Relaxed structures from a DFT study of EtSH adsorbed on fluorinated MgO(111), with 13.1 bridging F per nm²

They can include metastable forms and reference structures, such as a clean host or a free molecule. Learned potentials proposed many of the starting structures, and made any amorphous part.

A slab (C2F24H6Mg36O24S), relaxed in r2SCAN+rVV10 with the first 24 atoms held:
93
Lattice="10.2758 0 0 -5.1379 8.8991 0 0 0 28" pbc="T T F"
F 3.424 0.003 5
F 8.561 0.003 5
F 0.855 1.486 5
F 5.992 1.486 5
F -1.715 2.969 5
F 3.424 2.969 5
F 0.855 4.452 5
F 5.992 4.452 5
F -1.714 5.936 5
F 3.424 5.936 5
F -4.283 7.419 5
F 0.855 7.419 5
Mg -0.002 0.003 5.961
Mg 5.136 0.003 5.961
Mg 2.567 1.486 5.961
Mg 7.705 1.486 5.961
Mg -0.002 2.969 5.961
Mg 5.136 2.969 5.961
Mg -2.571 4.452 5.961
Mg 2.567 4.452 5.961
Mg -0.002 5.936 5.961
Mg 5.136 5.936 5.961
Mg -2.571 7.419 5.961
Mg 2.567 7.419 5.961
O 1.711 0.003 7.177
O 6.849 0.003 7.177
O -0.858 1.486 7.176
O 4.28 1.486 7.178
O 1.711 2.969 7.177
O 6.848 2.969 7.177
O -0.858 4.452 7.176
O 4.28 4.452 7.178
O -3.427 5.936 7.177
O 1.711 5.936 7.177
O -0.858 7.419 7.177
O 4.28 7.419 7.176
Mg 3.424 0.003 8.39
Mg 8.561 0.003 8.387
Mg 0.855 1.486 8.387
Mg 5.992 1.487 8.39
Mg 3.424 2.969 8.391
Mg 8.56 2.969 8.388
Mg 0.856 4.452 8.387
Mg 5.992 4.452 8.39
Mg -1.715 5.936 8.387
Mg 3.424 5.935 8.389
Mg -4.284 7.419 8.388
Mg 0.854 7.419 8.388
O -0.002 0.003 9.599
O 5.136 0.002 9.6
O 2.567 1.485 9.601
O 7.706 1.486 9.601
O -0.001 2.969 9.598
O 5.136 2.969 9.603
O -2.57 4.452 9.599
O 2.566 4.453 9.601
O -0.002 5.936 9.6
O 5.135 5.937 9.598
O -2.57 7.418 9.601
O 2.567 7.419 9.6
Mg 1.711 0.004 10.816
Mg 6.849 0 10.811
Mg -0.857 1.485 10.809
Mg 4.281 1.486 10.823
Mg 1.711 2.969 10.816
Mg 6.846 2.97 10.823
Mg -0.857 4.454 10.806
Mg 4.279 4.453 10.822
Mg -3.427 5.938 10.812
Mg 1.711 5.934 10.818
Mg -0.858 7.418 10.818
Mg 4.281 7.418 10.815
F 3.423 0 11.777
F 8.563 0.004 11.777
F 0.852 1.486 11.775
F 5.998 1.479 11.776
F -1.709 2.971 11.774
F 3.42 2.969 11.776
F 0.85 4.45 11.777
F 5.994 4.462 11.768
F -1.715 5.93 11.779
F 3.422 5.938 11.776
F -4.283 7.421 11.776
F 0.855 7.418 11.777
H 7.755 1.359 13.832
H 7.743 4.059 14.012
H -0.362 2.662 14.11
H -0.235 1.027 14.765
C 8.037 1.822 14.777
C -0.736 1.991 14.886
S 7.105 3.375 14.976
H 7.656 1.181 15.575
H -0.457 2.409 15.853

A slab (C2F24H6Mg36O24S), relaxed in r2SCAN+rVV10 with the first 24 atoms held:
93
Lattice="10.2758 0 0 -5.1379 8.8991 0 0 0 28" pbc="T T F"
F 3.424 0.003 5
F 8.561 0.003 5
F 0.855 1.486 5
F 5.992 1.486 5
F -1.715 2.969 5
F 3.424 2.969 5
F 0.855 4.452 5
F 5.992 4.452 5
F -1.714 5.936 5
F 3.424 5.936 5
F -4.283 7.419 5
F 0.855 7.419 5
Mg -0.002 0.003 5.961
Mg 5.136 0.003 5.961
Mg 2.567 1.486 5.961
Mg 7.705 1.486 5.961
Mg -0.002 2.969 5.961
Mg 5.136 2.969 5.961
Mg -2.571 4.452 5.961
Mg 2.567 4.452 5.961
Mg -0.002 5.936 5.961
Mg 5.136 5.936 5.961
Mg -2.571 7.419 5.961
Mg 2.567 7.419 5.961
O 1.711 0.003 7.177
O 6.849 0.003 7.177
O -0.858 1.486 7.177
O 4.28 1.486 7.176
O 1.711 2.97 7.176
O 6.849 2.969 7.177
O -0.858 4.453 7.176
O 4.28 4.452 7.177
O -3.427 5.936 7.177
O 1.711 5.936 7.177
O -0.858 7.419 7.176
O 4.28 7.419 7.177
Mg 3.423 0.003 8.387
Mg 8.563 0.003 8.39
Mg 0.854 1.486 8.39
Mg 5.994 1.486 8.387
Mg -1.714 2.969 8.389
Mg 3.423 2.97 8.387
Mg 0.854 4.453 8.388
Mg 5.992 4.452 8.388
Mg -1.714 5.935 8.387
Mg 3.424 5.936 8.389
Mg -4.284 7.42 8.39
Mg 0.856 7.419 8.387
O -0.001 0.003 9.602
O 5.137 0.003 9.597
O 2.569 1.487 9.598
O 7.705 1.487 9.601
O -0.002 2.971 9.598
O 5.137 2.97 9.6
O -2.57 4.453 9.6
O 2.568 4.452 9.6
O -0.002 5.936 9.599
O 5.137 5.935 9.6
O -2.569 7.419 9.6
O 2.568 7.419 9.6
Mg 1.708 0.005 10.821
Mg 6.85 0.003 10.816
Mg -0.858 1.487 10.822
Mg 4.282 1.488 10.805
Mg 1.711 2.972 10.812
Mg 6.849 2.968 10.817
Mg -0.857 4.452 10.815
Mg 4.281 4.452 10.818
Mg -3.426 5.934 10.81
Mg 1.712 5.936 10.816
Mg -0.856 7.418 10.809
Mg 4.281 7.419 10.822
F 3.428 0.006 11.771
F 8.56 0.003 11.775
F 0.857 1.495 11.767
F 5.988 1.484 11.776
F -1.715 2.973 11.776
F 3.424 2.964 11.779
F 0.855 4.455 11.776
F 5.994 4.453 11.775
F -1.712 5.938 11.778
F 3.424 5.934 11.776
F -4.278 7.413 11.774
F 0.854 7.419 11.773
H -2.576 7.343 13.805
H 2.638 1.13 14.031
H -0.366 8.559 14.043
H -0.277 6.907 14.661
C -2.249 7.774 14.751
C -0.739 7.886 14.816
S 2.018 0.453 15.011
H -2.627 7.129 15.547
H -0.416 8.274 15.783

A slab (C2F24H6Mg36O24S), relaxed in r2SCAN+rVV10 with the first 24 atoms held:
93
Lattice="10.2758 0 0 -5.1379 8.8991 0 0 0 28" pbc="T T F"
F 3.424 0.003 5
F 8.561 0.003 5
F 0.855 1.486 5
F 5.992 1.486 5
F -1.715 2.969 5
F 3.424 2.969 5
F 0.855 4.452 5
F 5.992 4.452 5
F -1.714 5.936 5
F 3.424 5.936 5
F -4.283 7.419 5
F 0.855 7.419 5
Mg -0.002 0.003 5.961
Mg 5.136 0.003 5.961
Mg 2.567 1.486 5.961
Mg 7.705 1.486 5.961
Mg -0.002 2.969 5.961
Mg 5.136 2.969 5.961
Mg -2.571 4.452 5.961
Mg 2.567 4.452 5.961
Mg -0.002 5.936 5.961
Mg 5.136 5.936 5.961
Mg -2.571 7.419 5.961
Mg 2.567 7.419 5.961
O 1.711 0.003 7.177
O 6.849 0.003 7.177
O -0.858 1.486 7.177
O 4.28 1.486 7.177
O 1.71 2.969 7.177
O 6.849 2.969 7.177
O -0.858 4.452 7.177
O 4.28 4.452 7.176
O -3.427 5.936 7.177
O 1.711 5.936 7.177
O -0.858 7.419 7.176
O 4.28 7.419 7.177
Mg 3.423 0.003 8.387
Mg 8.562 0.003 8.39
Mg 0.854 1.487 8.391
Mg 5.993 1.486 8.387
Mg -1.714 2.969 8.391
Mg 3.422 2.969 8.388
Mg 0.854 4.452 8.39
Mg 5.993 4.452 8.387
Mg -1.714 5.935 8.389
Mg 3.423 5.936 8.386
Mg -4.284 7.419 8.388
Mg 0.854 7.419 8.387
O 5.136 0.003 9.599
O 10.274 0.002 9.6
O 2.568 1.486 9.601
O 7.705 1.485 9.601
O -0.002 2.969 9.603
O 5.137 2.969 9.598
O 2.568 4.452 9.599
O 7.704 4.453 9.601
O -0.003 5.937 9.598
O 5.136 5.936 9.6
O -2.571 7.419 9.6
O 2.568 7.418 9.6
Mg 1.711 0 10.812
Mg 6.849 0.004 10.816
Mg -0.857 1.486 10.823
Mg 4.281 1.485 10.808
Mg 1.707 2.97 10.825
Mg 6.849 2.969 10.816
Mg -0.859 4.453 10.821
Mg 4.281 4.454 10.805
Mg -3.427 5.934 10.817
Mg 1.711 5.939 10.811
Mg -0.858 7.418 10.815
Mg 4.28 7.418 10.818
F 3.425 0.004 11.777
F 8.56 0 11.777
F 0.86 1.479 11.776
F 5.989 1.486 11.776
F 3.43 2.971 11.773
F 8.558 2.969 11.776
F 0.856 4.463 11.768
F 5.987 4.451 11.777
F -1.716 5.938 11.776
F 3.422 5.929 11.779
F -4.283 7.418 11.777
F 0.855 7.42 11.776
H 2.83 1.414 13.865
H 2.58 4.117 13.992
H 4.853 2.919 14.112
H 5.131 1.328 14.825
C 3.059 1.927 14.799
C 4.538 2.242 14.91
S 1.984 3.39 14.951
H 2.736 1.275 15.613
H 4.767 2.718 15.863

A slab (C2F24H6Mg36O24S), relaxed in r2SCAN+rVV10 with the first 24 atoms held:
93
Lattice="10.2758 0 0 -5.1379 8.8991 0 0 0 28" pbc="T T F"
F 3.424 0.003 5
F 8.561 0.003 5
F 0.855 1.486 5
F 5.992 1.486 5
F -1.715 2.969 5
F 3.424 2.969 5
F 0.855 4.452 5
F 5.992 4.452 5
F -1.714 5.936 5
F 3.424 5.936 5
F -4.283 7.419 5
F 0.855 7.419 5
Mg -0.002 0.003 5.961
Mg 5.136 0.003 5.961
Mg 2.567 1.486 5.961
Mg 7.705 1.486 5.961
Mg -0.002 2.969 5.961
Mg 5.136 2.969 5.961
Mg -2.571 4.452 5.961
Mg 2.567 4.452 5.961
Mg -0.002 5.936 5.961
Mg 5.136 5.936 5.961
Mg -2.571 7.419 5.961
Mg 2.567 7.419 5.961
O 1.711 0.003 7.176
O 6.849 0.003 7.177
O -0.858 1.486 7.177
O 4.28 1.486 7.177
O 1.711 2.969 7.176
O 6.849 2.969 7.177
O -0.858 4.452 7.176
O 4.28 4.452 7.177
O -3.427 5.936 7.176
O 1.711 5.935 7.177
O -0.858 7.419 7.177
O 4.28 7.419 7.177
Mg 3.424 0.003 8.387
Mg 8.561 0.004 8.39
Mg 0.853 1.486 8.387
Mg 5.993 1.486 8.39
Mg -1.715 2.969 8.39
Mg 3.424 2.969 8.387
Mg 0.854 4.453 8.387
Mg 5.992 4.452 8.389
Mg -1.715 5.936 8.387
Mg 3.423 5.935 8.388
Mg -4.284 7.419 8.387
Mg 0.855 7.419 8.389
O -0.001 0.003 9.6
O 5.136 0.002 9.6
O 2.567 1.486 9.598
O 7.705 1.486 9.602
O -0.001 2.969 9.598
O 5.135 2.97 9.601
O -2.572 4.454 9.598
O 2.567 4.452 9.6
O -0.001 5.935 9.6
O 5.136 5.936 9.599
O -2.571 7.419 9.599
O 2.567 7.418 9.6
Mg 1.712 0.002 10.809
Mg 6.849 0.003 10.822
Mg 4.28 1.486 10.816
Mg 9.414 1.487 10.822
Mg 1.712 2.97 10.806
Mg 6.848 2.97 10.822
Mg -0.858 4.455 10.812
Mg 4.279 4.451 10.817
Mg -3.426 5.935 10.815
Mg 1.711 5.935 10.818
Mg -0.858 7.419 10.816
Mg 4.28 7.416 10.811
F 3.421 0.003 11.775
F 0.859 1.488 11.774
F 5.989 1.486 11.775
F -1.713 2.979 11.767
F 3.419 2.967 11.777
F 0.854 4.447 11.779
F 5.991 4.455 11.776
F -1.714 5.937 11.776
F 3.424 5.935 11.776
F -4.282 7.42 11.776
F 0.854 7.417 11.777
F 3.428 8.895 11.775
H 5.14 8.777 13.824
H 0.04 2.575 14.013
H 2.186 1.136 14.11
C 0.292 0.331 14.772
H -2.858 8.395 14.757
C 1.798 0.469 14.882
S -0.61 1.901 14.976
H 5.036 8.594 15.566
H 2.084 0.877 15.852
